Q: What does r²SCAN-L give for AlPb₂Ir₃ (space group No. 123)?
A: The calculated E_gap is 0.00 eV.

Task: estimate the GGA-PBEsol result for HfBa₂Se₄ (space group No. 139) (+1% biaxial strain in the (001) plane).
Answer: lowest ω_opt(Γ) (< 0 if imaginary) -27.16 cm⁻¹

Q: What does mBEEF give for SnScBa (space group No. 129)?
A: The atomic volume is 34.3 Å³/atom.

Q: What does PBEsol+D3(BJ) give for K₂SICl₃Br₂ (space group No. 42) (remark: doubtful: it includes the strain energy of another functional's geometry)?
A: The ΔHf is -1.14 eV per atom.

Q: What does r²SCAN give for CaCd4Zn2 (space group I4/mmm)?
A: The calculated density is 7.120 g/cc, the ⟨dNN⟩ is 2.860 angstrom, the a is 7.329 angstrom, the lattice parameter c is 5.388 angstrom and the avg. NN distance at the Cd site (11 neighbors) is 3.034 angstrom.

Q: What does LDA (VWN) give for Sr₄SbPBr₂ (space group No. 119)?
A: The calculated lowest direct bandgap is 1.161 eV.

Task: estimate the evGW0@r²SCAN result for KB₃S₅ (space group No. 1) (+1.2% uniaxial strain along [010]).
Answer: calculated lowest direct bandgap 4.706 eV

Q: What does AM05 give for Ga₂ScMg (space group No. 123) (remark: without LO-TO splitting)?
A: The highest Γ-point phonon frequency is 304 cm⁻¹.